Q: What does r2SCAN+SOC give for the point defect Zr_{V} in V3Ni in Pm-3n (1 in every 24 substituted)?
A: The near-Fermi-level density of states (DOS, window half-width ≈ 0.4 eV) is 1.214 states/eV per atom.

Q: What does LDA give for the neutral point defect Vac_{Ba} in EuGe2-type BaSi2 (27-site supercell)?
A: The near-Fermi-level density of states (DOS, window half-width ≈ 0.4 eV) is 0.402 states/eV per atom.

Q: What does HSE06 give for Y6Au5Sn in Cmmm?
A: The near-Fermi-level density of states (DOS, window half-width ≈ 0.4 eV) is 0.477 states/eV per atom.

Q: What does PBEsol give for AgMnTiS4 in Imma?
A: The near-Fermi-level density of states (DOS, window half-width ≈ 0.4 eV) is 0.498 states/eV per atom and the highest spin moment of any atom is 3.010 μB.

Q: What does PBEsol give for CoNi2Au3Sn6 in C2/m?
A: The near-Fermi-level density of states (DOS, window half-width ≈ 0.4 eV) is 0.484 states/eV per atom, the Voigt–Reuss–Hill shear modulus is 46.88 GPa, the aggregate Young's modulus Y (VRH) is 124.0 GPa and the Poisson's ratio (Voigt–Reuss–Hill average) is 0.322.

Q: What does PBEsol give for YPd2Zn4 in P4_2/mnm?
A: The near-Fermi-level density of states (DOS, window half-width ≈ 0.4 eV) is 0.370 states/eV per atom.

Q: What does N12 give for Hf2Fe2IrRhIn2 in P-4m2?
A: The near-Fermi-level density of states (DOS, window half-width ≈ 0.4 eV) is 0.401 states/eV per atom.

Q: What does v2-sregTM give for a neutral As-on-P antisite in Sc2PAs in P4/mmm (32-atom cell)?
A: The near-Fermi-level density of states (DOS, window half-width ≈ 0.4 eV) is 0.127 states/eV per atom.